Relaxed structures from a DFT study of the etch step (*N)(*O)2Si(NH2) + H2O(g) → (*N)(*O)Si(NH2)(OH) + *OH (H2O breaking the Si-O back bond) on amorphous Si2N2O with 1.7 NH2, 3.4 OH and 3.4 NH per nm²

They can include metastable forms, forms that only their symmetry keeps from distorting, and reference structures, such as a clean host or a free molecule. Many lattices were held, and may come from another functional. Learned potentials proposed many of the starting structures, and made any amorphous part.

A slab (26 H, 38 N, 19 O and 35 Si atoms), relaxed in r2SCAN+rVV10 with the first 43 atoms held:
118
Lattice="10.922 0 0 0.0679 10.7905 0 0 0 25" pbc="T T F"
H 0.708 9.594 6
H 10.115 7.177 6.79
N 0.896 10.101 6.853
H 7.609 5.787 6.981
H 4.85 7.588 7.139
H 3.106 3.447 7.18
H 0.412 4.178 7.151
H 6.426 8.573 7.28
H 3.903 5.499 7.486
H 7.761 3.693 7.649
O 9.733 1.228 7.785
H 4.053 0.94 7.923
N 7.094 8.241 7.956
Si 10.594 10.637 7.956
N 2.712 3.195 8.079
Si 4.576 6.609 8.206
Si 7.427 6.565 8.23
Si 10.137 7.73 8.165
N 9.49 9.339 8.226
N 7.232 0.273 8.261
Si 1.631 9.395 8.302
H 3.095 9.39 8.338
N 7.762 3.069 8.437
Si 1.142 3.917 8.402
H 6.286 0.528 8.525
Si 8.35 1.501 8.583
N 0.922 7.84 8.628
Si 3.59 1.934 8.909
Si 7.85 9.495 8.861
N 6.018 6.035 9.082
N 8.939 6.819 9.06
N 0.775 10.541 9.269
N 3.588 7.161 9.469
O 0.424 2.97 9.571
N 1.164 5.246 9.554
Si 1.85 6.815 9.665
O 4.874 2.335 9.835
O 2.588 1.441 10.069
Si 8.107 3.356 10.133
N 8.503 1.684 10.305
N 9.365 4.446 10.44
Si 9.002 6.091 10.548
Si 0.161 4.258 10.594
Si 1.454 0.443 10.611
N 7.669 9.66 10.617
Si 6.162 5.466 10.728
N 6.689 3.83 10.953
Si 3.832 7.17 11.187
Si 7.775 0.538 11.255
Si 5.57 2.569 11.285
O 10.336 6.603 11.293
N 2.1 7.252 11.346
O 2.445 10.034 11.267
N 7.522 6.312 11.382
O 4.792 5.882 11.494
N 0.421 1.037 11.894
N 6.275 1.112 11.95
O 4.398 8.365 12.134
Si 1.8 8.778 12.061
N 0.129 9.105 12.065
O 4.593 3.364 12.288
N 0.393 4.006 12.337
Si 7.964 9.219 12.331
Si 10.42 7.64 12.551
N 8.8 10.741 12.552
Si 10.469 10.605 12.693
Si 0.819 2.406 12.887
Si 7.988 6.425 13.026
N 8.823 7.917 12.972
N 2.446 2.224 13.29
Si 5.918 0.189 13.423
N 6.642 9.353 13.426
Si 3.654 3.385 13.575
Si 3.982 8.982 13.643
Si 10.729 5.082 13.715
N 0.358 6.744 13.703
N 2.307 8.675 13.708
N 4.315 10.688 13.685
N 8.965 5.165 13.767
O 3.144 4.83 14.072
O 0.029 2.105 14.332
N 6.836 6.468 14.261
O 10.736 10.451 14.316
Si 3.266 1.122 14.357
O 6.548 1.063 14.668
Si 6.439 8.117 14.708
O 6.707 3.762 14.813
Si 1.374 7.676 14.774
N 4.324 2.441 14.863
N 4.768 8.243 14.95
Si 7.66 5.072 14.966
N 0.587 4.58 15.159
Si 0.431 0.793 15.271
H 9.103 2.393 15.337
H 8.123 1.23 15.444
Si 5.947 2.429 15.388
Si 2.234 5.017 15.45
H 4.241 7.495 15.401
N 2.109 0.583 15.46
H 0.361 3.666 15.523
H 10.752 9.06 15.576
N 2.357 6.68 15.77
O 0.507 8.46 15.916
O 8.572 1.91 15.987
O 7.361 8.524 15.994
H 2.419 10.67 16.149
H 3.374 3.399 16.382
H 7.74 7.773 16.469
N 8.194 5.28 16.561
O 2.799 4.126 16.68
H 9.173 5.475 16.727
H 2.214 6.915 16.748
O 10.773 0.812 16.768
H 9.836 1.098 16.795
N 5.983 2.401 17.084
H 7.796 4.709 17.294
H 5.157 2.121 17.59
H 6.823 2.124 17.566

A slab (26 H, 38 N, 19 O and 35 Si atoms), relaxed in r2SCAN+rVV10 with the first 43 atoms held:
118
Lattice="10.922 0 0 0.0679 10.7905 0 0 0 25" pbc="T T F"
H 0.708 9.594 6
H 10.115 7.177 6.79
N 0.896 10.101 6.853
H 7.609 5.787 6.981
H 4.85 7.588 7.139
H 3.106 3.447 7.18
H 0.412 4.178 7.151
H 6.426 8.573 7.28
H 3.903 5.499 7.486
H 7.761 3.693 7.649
O 9.733 1.228 7.785
H 4.053 0.94 7.923
N 7.094 8.241 7.956
Si 10.594 10.637 7.956
N 2.712 3.195 8.079
Si 4.576 6.609 8.206
Si 7.427 6.565 8.23
Si 10.137 7.73 8.165
N 9.49 9.339 8.226
N 7.232 0.273 8.261
Si 1.631 9.395 8.302
H 3.095 9.39 8.338
N 7.762 3.069 8.437
Si 1.142 3.917 8.402
H 6.286 0.528 8.525
Si 8.35 1.501 8.583
N 0.922 7.84 8.628
Si 3.59 1.934 8.909
Si 7.85 9.495 8.861
N 6.018 6.035 9.082
N 8.939 6.819 9.06
N 0.775 10.541 9.269
N 3.588 7.161 9.469
O 0.424 2.97 9.571
N 1.164 5.246 9.554
Si 1.85 6.815 9.665
O 4.874 2.335 9.835
O 2.588 1.441 10.069
Si 8.107 3.356 10.133
N 8.503 1.684 10.305
N 9.365 4.446 10.44
Si 9.002 6.091 10.548
Si 0.161 4.258 10.594
Si 1.462 0.436 10.61
N 7.673 9.669 10.616
Si 6.166 5.471 10.732
N 6.692 3.832 10.955
Si 3.824 7.162 11.19
Si 7.772 0.545 11.266
Si 5.552 2.59 11.288
O 10.331 6.621 11.285
N 2.092 7.249 11.346
O 2.45 10.02 11.261
N 7.526 6.317 11.395
O 4.798 5.889 11.496
N 0.452 1.041 11.897
N 6.252 1.117 11.965
Si 1.798 8.774 12.067
N 0.128 9.114 12.09
O 4.371 8.345 12.162
O 4.561 3.399 12.251
N 0.424 4.018 12.32
Si 7.966 9.213 12.316
Si 10.424 7.638 12.557
N 8.794 10.744 12.566
Si 10.477 10.627 12.7
Si 0.872 2.426 12.875
Si 8.006 6.421 13.041
N 8.829 7.925 12.989
Si 5.819 0.136 13.358
N 2.479 2.243 13.361
N 6.609 9.332 13.37
Si 3.769 3.338 13.642
Si 10.74 5.051 13.718
N 0.35 6.717 13.697
N 2.278 8.651 13.724
Si 3.945 8.934 13.677
N 4.253 10.636 13.72
N 8.965 5.143 13.771
O 10.906 2.163 14.247
O 3.266 4.78 14.188
N 6.882 6.498 14.3
O 10.724 10.497 14.333
Si 3.272 1.129 14.435
O 6.565 0.888 14.715
Si 6.43 8.127 14.698
N 4.525 2.299 14.774
Si 1.35 7.643 14.78
H 7.488 0.631 14.886
O 6.557 3.871 14.9
Si 7.66 5.059 14.979
N 4.766 8.217 14.975
N 0.626 4.557 15.156
Si 0.336 0.924 15.255
H 4.262 7.452 15.424
H 10.869 9.183 15.433
N 2.022 0.685 15.535
Si 2.266 4.987 15.487
Si 6.129 2.418 15.638
H 0.346 3.671 15.552
N 2.338 6.668 15.781
O 0.438 8.461 15.864
H 8.207 8.384 16.04
O 7.278 8.636 16.005
H 2.282 10.777 16.246
O 7.746 2.138 16.287
H 8.157 2.977 16.548
N 8.339 5.071 16.543
O 10.458 1.06 16.646
H 9.504 1.267 16.585
H 9.236 5.52 16.676
O 2.74 4.131 16.782
H 2.19 6.899 16.759
H 3.672 3.873 16.851
N 5.383 2.433 17.194
H 4.434 2.103 17.298
H 7.749 5.186 17.357
H 5.941 2.224 18.008

A slab (26 H, 38 N, 19 O and 35 Si atoms), relaxed in r2SCAN+rVV10 with the first 43 atoms held:
118
Lattice="10.922 0 0 0.0679 10.7905 0 0 0 25" pbc="T T F"
H 0.708 9.594 6
H 10.115 7.177 6.79
N 0.896 10.101 6.853
H 7.609 5.787 6.981
H 4.85 7.588 7.139
H 3.106 3.447 7.18
H 0.412 4.178 7.151
H 6.426 8.573 7.28
H 3.903 5.499 7.486
H 7.761 3.693 7.649
O 9.733 1.228 7.785
H 4.053 0.94 7.923
N 7.094 8.241 7.956
Si 10.594 10.637 7.956
N 2.712 3.195 8.079
Si 4.576 6.609 8.206
Si 7.427 6.565 8.23
Si 10.137 7.73 8.165
N 9.49 9.339 8.226
N 7.232 0.273 8.261
Si 1.631 9.395 8.302
H 3.095 9.39 8.338
N 7.762 3.069 8.437
Si 1.142 3.917 8.402
H 6.286 0.528 8.525
Si 8.35 1.501 8.583
N 0.922 7.84 8.628
Si 3.59 1.934 8.909
Si 7.85 9.495 8.861
N 6.018 6.035 9.082
N 8.939 6.819 9.06
N 0.775 10.541 9.269
N 3.588 7.161 9.469
O 0.424 2.97 9.571
N 1.164 5.246 9.554
Si 1.85 6.815 9.665
O 4.874 2.335 9.835
O 2.588 1.441 10.069
Si 8.107 3.356 10.133
N 8.503 1.684 10.305
N 9.365 4.446 10.44
Si 9.002 6.091 10.548
Si 0.161 4.258 10.594
Si 1.46 0.437 10.609
N 7.671 9.669 10.619
Si 6.165 5.469 10.731
N 6.691 3.83 10.955
Si 3.825 7.164 11.187
Si 7.773 0.544 11.266
Si 5.554 2.587 11.287
O 10.332 6.618 11.288
N 2.094 7.25 11.346
O 2.447 10.02 11.261
N 7.525 6.31 11.392
O 4.797 5.889 11.495
N 0.451 1.043 11.895
N 6.254 1.117 11.968
O 4.379 8.352 12.149
Si 1.792 8.775 12.064
N 0.123 9.115 12.089
O 4.565 3.401 12.252
N 0.43 4.025 12.318
Si 7.965 9.213 12.326
Si 10.415 7.64 12.559
N 8.794 10.745 12.569
Si 10.476 10.628 12.703
Si 0.873 2.43 12.867
Si 8.001 6.406 13.04
N 8.818 7.915 12.982
Si 5.828 0.143 13.368
N 2.48 2.245 13.355
N 6.617 9.338 13.395
Si 3.766 3.342 13.637
Si 10.745 5.06 13.719
N 0.348 6.731 13.705
N 2.282 8.659 13.717
Si 3.951 8.934 13.665
N 4.26 10.637 13.722
N 8.973 5.142 13.769
O 10.911 2.169 14.241
O 3.275 4.783 14.192
N 6.87 6.464 14.294
O 10.726 10.499 14.335
Si 3.272 1.126 14.423
O 6.567 0.912 14.725
Si 6.434 8.103 14.695
N 4.523 2.302 14.768
Si 1.355 7.658 14.781
H 7.475 0.618 14.911
O 6.665 3.806 14.979
Si 7.694 5.063 15.014
N 4.764 8.198 14.953
Si 0.343 0.927 15.243
N 0.634 4.565 15.154
H 4.248 7.442 15.403
N 2.028 0.674 15.525
H 0.359 3.678 15.549
Si 2.271 4.999 15.488
H 10.798 9.123 15.501
Si 6.071 2.427 15.7
N 2.35 6.68 15.774
O 0.478 8.472 15.895
O 7.346 8.603 15.961
H 2.277 10.708 16.179
H 9.562 1.485 16.543
O 7.61 2.109 16.522
H 7.765 7.893 16.465
O 10.462 1.122 16.631
N 8.297 5.324 16.583
H 9.264 5.618 16.655
O 2.735 4.15 16.788
H 2.199 6.909 16.752
H 3.67 3.896 16.875
H 7.468 1.487 17.244
H 4.26 2.143 17.248
N 5.203 2.503 17.204
H 8.108 4.599 17.263
H 5.653 2.476 18.106

A slab (26 H, 38 N, 19 O and 35 Si atoms), relaxed in r2SCAN+rVV10 with the first 43 atoms held:
118
Lattice="10.922 0 0 0.0679 10.7905 0 0 0 25" pbc="T T F"
H 0.708 9.594 6
H 10.115 7.177 6.79
N 0.896 10.101 6.853
H 7.609 5.787 6.981
H 4.85 7.588 7.139
H 3.106 3.447 7.18
H 0.412 4.178 7.151
H 6.426 8.573 7.28
H 3.903 5.499 7.486
H 7.761 3.693 7.649
O 9.733 1.228 7.785
H 4.053 0.94 7.923
N 7.094 8.241 7.956
Si 10.594 10.637 7.956
N 2.712 3.195 8.079
Si 4.576 6.609 8.206
Si 7.427 6.565 8.23
Si 10.137 7.73 8.165
N 9.49 9.339 8.226
N 7.232 0.273 8.261
Si 1.631 9.395 8.302
H 3.095 9.39 8.338
N 7.762 3.069 8.437
Si 1.142 3.917 8.402
H 6.286 0.528 8.525
Si 8.35 1.501 8.583
N 0.922 7.84 8.628
Si 3.59 1.934 8.909
Si 7.85 9.495 8.861
N 6.018 6.035 9.082
N 8.939 6.819 9.06
N 0.775 10.541 9.269
N 3.588 7.161 9.469
O 0.424 2.97 9.571
N 1.164 5.246 9.554
Si 1.85 6.815 9.665
O 4.874 2.335 9.835
O 2.588 1.441 10.069
Si 8.107 3.356 10.133
N 8.503 1.684 10.305
N 9.365 4.446 10.44
Si 9.002 6.091 10.548
Si 0.161 4.258 10.594
Si 1.458 0.44 10.608
N 7.646 9.663 10.608
Si 6.159 5.467 10.726
N 6.684 3.831 10.956
Si 3.832 7.185 11.185
Si 7.767 0.543 11.265
Si 5.553 2.579 11.303
O 10.341 6.607 11.282
N 2.102 7.257 11.346
O 2.453 10.035 11.269
N 7.518 6.315 11.378
O 4.8 5.906 11.504
N 0.441 1.042 11.892
N 6.269 1.124 11.991
O 4.376 8.392 12.13
Si 1.809 8.782 12.068
N 0.138 9.111 12.077
O 4.573 3.403 12.292
N 0.444 4.009 12.316
Si 7.958 9.197 12.307
Si 10.427 7.641 12.543
N 8.802 10.713 12.533
Si 10.47 10.615 12.687
Si 0.865 2.409 12.876
Si 7.997 6.408 13.015
N 8.827 7.906 12.965
N 2.483 2.218 13.346
Si 5.939 0.158 13.446
N 6.613 9.285 13.379
Si 3.682 3.385 13.623
Si 10.751 5.076 13.668
N 8.999 5.156 13.702
N 0.377 6.738 13.679
N 2.312 8.68 13.721
Si 3.986 8.982 13.657
N 4.334 10.685 13.782
O 3.156 4.799 14.208
O 0.021 2.146 14.277
N 6.888 6.424 14.299
O 10.74 10.48 14.317
Si 3.303 1.149 14.455
O 6.756 0.892 14.666
Si 6.44 8.073 14.682
Si 1.375 7.664 14.765
N 4.437 2.447 14.866
N 4.771 8.18 14.931
O 6.958 3.685 15.003
Si 7.813 5.07 14.991
N 0.519 4.586 15.147
Si 0.383 0.876 15.24
H 6.924 0.328 15.431
H 4.214 7.464 15.396
N 2.063 0.662 15.53
H 0.233 3.695 15.524
Si 2.14 4.985 15.525
H 10.806 9.12 15.463
Si 5.723 3.001 15.842
N 2.322 6.667 15.8
O 0.47 8.463 15.871
O 7.328 8.561 15.974
H 2.326 10.729 16.214
H 4.968 5.197 16.315
H 7.808 7.857 16.428
N 8.447 5.417 16.54
H 9.405 5.754 16.546
H 9.605 0.873 16.673
O 10.563 0.962 16.677
O 2.473 4.087 16.819
N 5.12 4.333 16.831
H 2.111 6.914 16.763
O 6.272 1.958 16.993
H 3.44 4.067 17.049
H 8.343 4.722 17.267
H 5.717 4.568 17.617
H 5.729 1.922 17.785

A slab (26 H, 38 N, 19 O and 35 Si atoms), relaxed in r2SCAN+rVV10 with the first 43 atoms held:
118
Lattice="10.922 0 0 0.0679 10.7905 0 0 0 25" pbc="T T F"
H 0.708 9.594 6
H 10.115 7.177 6.79
N 0.896 10.101 6.853
H 7.609 5.787 6.981
H 4.85 7.588 7.139
H 3.106 3.447 7.18
H 0.412 4.178 7.151
H 6.426 8.573 7.28
H 3.903 5.499 7.486
H 7.761 3.693 7.649
O 9.733 1.228 7.785
H 4.053 0.94 7.923
N 7.094 8.241 7.956
Si 10.594 10.637 7.956
N 2.712 3.195 8.079
Si 4.576 6.609 8.206
Si 7.427 6.565 8.23
Si 10.137 7.73 8.165
N 9.49 9.339 8.226
N 7.232 0.273 8.261
Si 1.631 9.395 8.302
H 3.095 9.39 8.338
N 7.762 3.069 8.437
Si 1.142 3.917 8.402
H 6.286 0.528 8.525
Si 8.35 1.501 8.583
N 0.922 7.84 8.628
Si 3.59 1.934 8.909
Si 7.85 9.495 8.861
N 6.018 6.035 9.082
N 8.939 6.819 9.06
N 0.775 10.541 9.269
N 3.588 7.161 9.469
O 0.424 2.97 9.571
N 1.164 5.246 9.554
Si 1.85 6.815 9.665
O 4.874 2.335 9.835
O 2.588 1.441 10.069
Si 8.107 3.356 10.133
N 8.503 1.684 10.305
N 9.365 4.446 10.44
Si 9.002 6.091 10.548
Si 0.161 4.258 10.594
Si 1.453 0.444 10.609
N 7.654 9.659 10.621
Si 6.159 5.465 10.726
N 6.687 3.829 10.955
Si 3.834 7.184 11.189
Si 7.768 0.539 11.26
Si 5.566 2.568 11.29
O 10.333 6.612 11.292
N 2.102 7.262 11.346
O 2.444 10.038 11.274
N 7.521 6.312 11.374
O 4.796 5.896 11.498
N 0.42 1.042 11.882
N 6.266 1.11 11.972
O 4.396 8.38 12.146
Si 1.794 8.783 12.067
N 0.124 9.111 12.078
O 4.592 3.374 12.287
N 0.413 4.019 12.323
Si 7.959 9.218 12.34
Si 10.416 7.642 12.556
N 8.794 10.736 12.55
Si 10.465 10.619 12.694
Si 0.821 2.415 12.869
Si 7.991 6.412 13.013
N 8.815 7.912 12.98
N 2.446 2.228 13.298
Si 5.92 0.191 13.459
N 6.649 9.346 13.467
Si 3.658 3.386 13.578
Si 10.739 5.073 13.706
N 8.973 5.158 13.748
N 0.359 6.74 13.699
N 2.3 8.683 13.717
Si 3.972 8.987 13.66
N 4.311 10.694 13.753
O 3.147 4.83 14.083
N 6.821 6.423 14.23
O 10.905 2.149 14.27
O 10.73 10.478 14.317
Si 3.237 1.14 14.401
O 6.602 1.056 14.694
Si 6.416 8.056 14.699
Si 1.365 7.675 14.776
N 4.34 2.448 14.866
O 6.732 3.74 14.866
Si 7.685 5.05 14.948
N 4.757 8.216 14.952
N 0.588 4.577 15.158
Si 0.333 0.886 15.262
Si 5.962 2.398 15.403
H 4.211 7.487 15.412
N 2.027 0.694 15.507
H 0.318 3.681 15.538
Si 2.231 5.015 15.457
H 10.809 9.133 15.496
N 2.342 6.681 15.78
H 7.754 0.323 15.896
O 0.479 8.473 15.89
O 7.321 8.322 16.055
H 2.244 0.042 16.254
H 3.295 3.348 16.403
H 7.701 7.5 16.414
N 8.233 5.349 16.536
H 9.232 5.488 16.643
O 8.128 0.008 16.741
O 10.552 0.965 16.691
O 2.821 4.145 16.695
H 8.007 9.84 16.697
H 9.634 0.585 16.779
H 2.195 6.918 16.757
N 6.146 2.228 17.073
H 7.887 4.75 17.276
H 6.68 1.462 17.462
H 5.555 2.69 17.745

A slab (26 H, 38 N, 19 O and 35 Si atoms), relaxed in r2SCAN+rVV10 with the first 43 atoms held:
118
Lattice="10.922 0 0 0.0679 10.7905 0 0 0 25" pbc="T T F"
H 0.708 9.594 6
H 10.115 7.177 6.79
N 0.896 10.101 6.853
H 7.609 5.787 6.981
H 4.85 7.588 7.139
H 3.106 3.447 7.18
H 0.412 4.178 7.151
H 6.426 8.573 7.28
H 3.903 5.499 7.486
H 7.761 3.693 7.649
O 9.733 1.228 7.785
H 4.053 0.94 7.923
N 7.094 8.241 7.956
Si 10.594 10.637 7.956
N 2.712 3.195 8.079
Si 4.576 6.609 8.206
Si 7.427 6.565 8.23
Si 10.137 7.73 8.165
N 9.49 9.339 8.226
N 7.232 0.273 8.261
Si 1.631 9.395 8.302
H 3.095 9.39 8.338
N 7.762 3.069 8.437
Si 1.142 3.917 8.402
H 6.286 0.528 8.525
Si 8.35 1.501 8.583
N 0.922 7.84 8.628
Si 3.59 1.934 8.909
Si 7.85 9.495 8.861
N 6.018 6.035 9.082
N 8.939 6.819 9.06
N 0.775 10.541 9.269
N 3.588 7.161 9.469
O 0.424 2.97 9.571
N 1.164 5.246 9.554
Si 1.85 6.815 9.665
O 4.874 2.335 9.835
O 2.588 1.441 10.069
Si 8.107 3.356 10.133
N 8.503 1.684 10.305
N 9.365 4.446 10.44
Si 9.002 6.091 10.548
Si 0.161 4.258 10.594
Si 1.455 0.442 10.61
N 7.656 9.659 10.612
Si 6.162 5.466 10.728
N 6.688 3.829 10.954
Si 3.832 7.175 11.189
Si 7.773 0.538 11.258
Si 5.569 2.568 11.285
O 10.334 6.604 11.296
N 2.102 7.253 11.347
O 2.447 10.034 11.272
N 7.523 6.306 11.391
O 4.794 5.888 11.496
N 0.424 1.04 11.883
N 6.272 1.115 11.965
O 4.393 8.369 12.144
Si 1.799 8.778 12.066
N 0.128 9.103 12.067
O 4.599 3.367 12.291
N 0.405 4.018 12.326
Si 7.963 9.213 12.319
N 8.802 10.728 12.54
Si 10.419 7.639 12.557
Si 10.471 10.61 12.688
Si 0.814 2.413 12.875
Si 7.992 6.413 13.035
N 8.817 7.912 12.976
N 2.441 2.233 13.305
Si 5.918 0.189 13.44
N 6.632 9.348 13.409
Si 3.663 3.379 13.58
Si 10.741 5.07 13.719
N 0.356 6.739 13.708
N 2.306 8.674 13.715
Si 3.978 8.981 13.657
N 4.308 10.69 13.735
N 8.97 5.156 13.783
O 3.173 4.829 14.085
O 10.892 2.141 14.274
N 6.844 6.457 14.283
O 10.748 10.456 14.304
Si 3.232 1.127 14.389
O 6.595 1.021 14.698
Si 6.443 8.113 14.692
Si 1.372 7.672 14.779
N 4.353 2.429 14.86
O 6.757 3.755 15.008
Si 7.702 5.088 15.006
N 4.775 8.23 14.957
N 0.617 4.564 15.15
Si 0.317 0.869 15.257
Si 5.982 2.366 15.386
H 4.247 7.478 15.4
N 2.022 0.668 15.49
H 0.338 3.682 15.55
Si 2.252 5.013 15.455
H 10.799 9.104 15.551
N 2.36 6.678 15.777
O 0.506 8.464 15.914
O 7.4 8.474 15.972
H 7.635 9.401 16.075
H 2.3 10.776 16.211
H 3.319 3.348 16.399
N 8.329 5.288 16.585
O 10.509 0.867 16.666
O 2.849 4.146 16.694
H 8.973 6.069 16.673
H 2.202 6.911 16.753
H 9.913 1.598 17.015
N 6.186 2.147 17.085
H 8.992 3.587 17.247
H 7.654 5.352 17.339
H 5.952 1.225 17.436
H 8.026 2.412 17.469
O 8.96 2.681 17.616
H 5.751 2.834 17.69

A slab (26 H, 38 N, 19 O and 35 Si atoms), relaxed in r2SCAN+rVV10 with the first 43 atoms held:
118
Lattice="10.922 0 0 0.0679 10.7905 0 0 0 25" pbc="T T F"
H 0.708 9.594 6
H 10.115 7.177 6.79
N 0.896 10.101 6.853
H 7.609 5.787 6.981
H 4.85 7.588 7.139
H 3.106 3.447 7.18
H 0.412 4.178 7.151
H 6.426 8.573 7.28
H 3.903 5.499 7.486
H 7.761 3.693 7.649
O 9.733 1.228 7.785
H 4.053 0.94 7.923
N 7.094 8.241 7.956
Si 10.594 10.637 7.956
N 2.712 3.195 8.079
Si 4.576 6.609 8.206
Si 7.427 6.565 8.23
Si 10.137 7.73 8.165
N 9.49 9.339 8.226
N 7.232 0.273 8.261
Si 1.631 9.395 8.302
H 3.095 9.39 8.338
N 7.762 3.069 8.437
Si 1.142 3.917 8.402
H 6.286 0.528 8.525
Si 8.35 1.501 8.583
N 0.922 7.84 8.628
Si 3.59 1.934 8.909
Si 7.85 9.495 8.861
N 6.018 6.035 9.082
N 8.939 6.819 9.06
N 0.775 10.541 9.269
N 3.588 7.161 9.469
O 0.424 2.97 9.571
N 1.164 5.246 9.554
Si 1.85 6.815 9.665
O 4.874 2.335 9.835
O 2.588 1.441 10.069
Si 8.107 3.356 10.133
N 8.503 1.684 10.305
N 9.365 4.446 10.44
Si 9.002 6.091 10.548
Si 0.161 4.258 10.594
Si 1.456 0.442 10.609
N 7.655 9.658 10.61
Si 6.161 5.463 10.728
N 6.686 3.827 10.955
Si 3.831 7.17 11.188
Si 7.768 0.538 11.255
Si 5.567 2.564 11.291
O 10.334 6.601 11.298
N 2.101 7.251 11.347
O 2.449 10.033 11.268
N 7.523 6.307 11.387
O 4.792 5.882 11.496
N 0.429 1.042 11.885
N 6.266 1.106 11.96
O 4.389 8.366 12.143
Si 1.799 8.778 12.061
N 0.128 9.104 12.053
O 4.604 3.351 12.316
N 0.41 4.018 12.328
Si 7.959 9.215 12.317
N 8.799 10.73 12.536
Si 10.42 7.643 12.552
Si 10.469 10.608 12.676
Si 0.821 2.414 12.879
Si 7.998 6.421 13.026
N 8.82 7.918 12.974
N 2.443 2.231 13.33
Si 5.913 0.183 13.441
N 6.626 9.338 13.404
Si 3.676 3.365 13.612
Si 10.747 5.078 13.716
N 0.357 6.747 13.706
N 2.301 8.677 13.713
Si 3.974 8.979 13.655
N 4.3 10.685 13.736
N 8.98 5.171 13.779
O 3.194 4.819 14.115
O 10.893 2.137 14.278
N 6.833 6.443 14.258
O 10.746 10.443 14.29
Si 3.23 1.117 14.41
O 6.585 1.004 14.695
Si 6.434 8.096 14.681
O 6.813 3.679 14.84
Si 1.369 7.677 14.778
N 4.35 2.411 14.9
Si 7.674 5.05 14.949
N 4.769 8.222 14.952
Si 0.312 0.852 15.241
N 0.616 4.57 15.15
Si 5.994 2.368 15.388
H 4.239 7.472 15.396
N 2.01 0.648 15.502
H 0.354 3.667 15.517
Si 2.251 5.015 15.467
H 10.768 9.08 15.556
N 2.355 6.684 15.776
O 0.507 8.472 15.918
O 7.399 8.43 15.965
H 7.535 9.366 16.15
H 2.278 10.719 16.19
H 3.413 3.44 16.473
O 10.449 0.847 16.634
N 8.163 5.219 16.593
O 2.806 4.155 16.728
H 8.653 6.093 16.772
H 2.208 6.92 16.752
H 9.977 1.646 16.97
N 6.14 2.395 17.082
H 8.998 3.81 17.249
H 7.38 5.158 17.24
H 7.07 2.398 17.491
H 5.525 1.812 17.631
O 9.249 2.956 17.701
H 9.796 3.206 18.452

A slab (26 H, 38 N, 19 O and 35 Si atoms), relaxed in r2SCAN+rVV10 with the first 43 atoms held:
118
Lattice="10.922 0 0 0.0679 10.7905 0 0 0 25" pbc="T T F"
H 0.708 9.594 6
H 10.115 7.177 6.79
N 0.896 10.101 6.853
H 7.609 5.787 6.981
H 4.85 7.588 7.139
H 3.106 3.447 7.18
H 0.412 4.178 7.151
H 6.426 8.573 7.28
H 3.903 5.499 7.486
H 7.761 3.693 7.649
O 9.733 1.228 7.785
H 4.053 0.94 7.923
N 7.094 8.241 7.956
Si 10.594 10.637 7.956
N 2.712 3.195 8.079
Si 4.576 6.609 8.206
Si 7.427 6.565 8.23
Si 10.137 7.73 8.165
N 9.49 9.339 8.226
N 7.232 0.273 8.261
Si 1.631 9.395 8.302
H 3.095 9.39 8.338
N 7.762 3.069 8.437
Si 1.142 3.917 8.402
H 6.286 0.528 8.525
Si 8.35 1.501 8.583
N 0.922 7.84 8.628
Si 3.59 1.934 8.909
Si 7.85 9.495 8.861
N 6.018 6.035 9.082
N 8.939 6.819 9.06
N 0.775 10.541 9.269
N 3.588 7.161 9.469
O 0.424 2.97 9.571
N 1.164 5.246 9.554
Si 1.85 6.815 9.665
O 4.874 2.335 9.835
O 2.588 1.441 10.069
Si 8.107 3.356 10.133
N 8.503 1.684 10.305
N 9.365 4.446 10.44
Si 9.002 6.091 10.548
Si 0.161 4.258 10.594
Si 1.457 0.441 10.607
N 7.654 9.658 10.615
Si 6.16 5.463 10.727
N 6.686 3.827 10.955
Si 3.833 7.174 11.188
Si 7.765 0.539 11.256
Si 5.565 2.564 11.292
O 10.333 6.606 11.294
N 2.102 7.255 11.347
O 2.448 10.03 11.264
N 7.521 6.309 11.382
O 4.793 5.886 11.497
N 0.431 1.043 11.882
N 6.266 1.108 11.964
O 4.399 8.369 12.141
Si 1.795 8.779 12.06
N 0.125 9.107 12.06
O 4.598 3.357 12.309
N 0.419 4.016 12.325
Si 7.956 9.219 12.33
N 8.798 10.735 12.54
Si 10.415 7.643 12.553
Si 10.466 10.615 12.673
Si 0.833 2.413 12.876
Si 7.991 6.416 13.023
N 8.815 7.916 12.977
N 2.448 2.217 13.34
N 6.634 9.35 13.434
Si 5.923 0.203 13.462
Si 3.67 3.366 13.608
Si 3.975 8.999 13.64
Si 10.749 5.079 13.706
N 0.366 6.746 13.695
N 2.304 8.687 13.709
N 4.306 10.699 13.742
N 8.983 5.171 13.761
O 3.171 4.818 14.102
O 10.895 2.141 14.27
N 6.837 6.445 14.263
O 10.745 10.461 14.295
Si 3.249 1.13 14.455
O 6.603 1.058 14.689
Si 6.438 8.095 14.696
Si 1.373 7.678 14.771
N 4.356 2.437 14.902
O 6.815 3.726 14.929
Si 7.718 5.075 14.984
N 4.758 8.234 14.955
Si 0.335 0.866 15.236
N 0.599 4.58 15.157
H 4.232 7.451 15.35
Si 5.989 2.395 15.413
H 0.342 3.673 15.518
Si 2.242 5.015 15.466
H 10.794 9.106 15.492
N 2.009 0.706 15.553
N 2.356 6.686 15.768
O 0.483 8.468 15.89
O 7.308 8.493 16.025
H 4.61 9.614 16.319
H 2.264 0.15 16.363
H 7.77 7.742 16.427
H 3.393 3.429 16.472
H 9.543 0.632 16.611
O 10.462 0.917 16.648
N 8.296 5.401 16.551
O 2.798 4.155 16.722
H 9.294 5.519 16.673
H 2.24 6.934 16.746
O 4.646 10.422 16.875
H 5.593 10.51 17.038
N 6.083 2.372 17.11
H 7.872 4.969 17.359
H 5.402 1.853 17.645
H 6.961 2.447 17.598
